Simulation summary

HSE06 + Boltzmann transport with a constant mean free path gives CaGaN (P4/nmm) (r2SCAN-relaxed structure) (remark: the same calculation in r2SCAN missed its lab check; so anisotropic that a polycrystal's value can lie far from the mean) an apparent Hall density at T = 295 K based on the magnitude of the average RH of 1.02 ×10²² cm⁻³ and a Hall mobility at 295 K divided by the mean free path in nm of 2.43 cm²/Vs.
r2SCAN-D4//PBE0-D3(BJ) gives the gas-phase reaction RhF3 + SiH4 → RhHF2 + SiH3F (remark: not checked against measurements) a reaction enthalpy ΔHr at T = 298 K of -180.5 kJ mol⁻¹.
r2SCAN-D4//ωB97X-D3(BJ) predicts that the gas-phase dissociation VO(OiPr) → V(OiPr) + O (remark: not checked against measurements) has a bond strength (BDE, 0 K) of 6.47 eV.
rev-vdW-DF2 predicts that CH3C(CH2)N adsorbed on the Ni/Si-terminated NiSi(111) surface has a d(C_ads–Si_surf), shortest of 1.97 Å, a d(N_ads–Si_surf), shortest of 1.78 Å, a d(N_ads–Ni_surf), shortest of 1.97 Å, an intra-adsorbate C–H bond length of 1.10 Å, a longest intra-adsorbate C-C bond length of 1.50 Å and an intra-adsorbate C–N bond length of 1.30 Å.
HSE06 hybrid DFT gives hafnium-site copper (CuHf) in monoclinic hafnium dioxide (P2_1/c) (charge +1, spin 1, about C1 symmetry, nucleus: O with 2 Hf at 2.06 to 2.09 Å and 1 O at 2.30 Å, 2.71 Å from the atom with the most spin) (remark: a lower, rearranged state exists; the ground state is unsure) a principal component of A(¹⁷O) with the smallest absolute value of 33.7 MHz, a ¹⁷O A-tensor eigenvalue of intermediate magnitude of 34.9 MHz, a principal component of A(¹⁷O) with the largest absolute value of -138 MHz and a core contribution to the ¹⁷O Fermi contact term of 49.5 MHz.
r2SCAN meta-GGA gives an O atom (bonded to 3 In and 1 Ga; 2.75 Å from the defect) at an O vacancy (charge +2; the missing O was bonded to 2 In and 1 Ga; nearest metals In at 2.3 Å, In at 2.5 Å, Ga at 3.0 Å, In at 3.2 Å and Ga at 3.4 Å) in InGaZnO4 in the amorphous state (remark: not checked against measurements; a learned potential made the glass; without the cell's charged background, about 0.2 eV higher per unit of positive charge; with the core hole its sign may differ) an initial-state oxygen 1s core-electron binding energy minus its mean value in the film without defects of 1.38 eV and a change in the atom's initial-state O 1s binding energy on introducing the defect of 0.70 eV.
DD-RSH-CAM predicts that H on O's site in ZrO2 (P42/nmc) (remark: this charge state isn't settled) has a shortest H–Zr bond length, q = -3 of 1.92 Å and a distance of the H atom from the lattice site, charge -3 of 1.20 Å.
RPBE//rev-vdW-DF2 predicts that dissociation of adsorbed cyclo[CCH2CH(O)CHCHCH] into cyclo[CCHCH(O)CHCHCH]* and H* on Mo(110) has an activation energy (Ea) relative to the adsorbed reactant state of 0.46 eV.